DFT results

rev-vdW-DF2 gives W(C2H5) on W(110) a nearest-neighbor distance from adsorbate W to surface W of 2.46 Å, a shortest adsorbate-to-substrate C–W bond distance of 2.43 Å, a shortest adsorbate-to-substrate H–W bond distance of 2.11 Å, a largest W-C bond length inside the adsorbate of 2.66 Å, a largest C-H bond length inside the adsorbate of 1.15 Å and an internal C-C bond length of the adsorbate of 1.52 Å.